When In2Al4N5Sb in P3m1 (under an applied pressure of 1 GPa) is calculated with rev-vdW-DF2, the relative change in volume ΔV/V_0 is -1.153 %.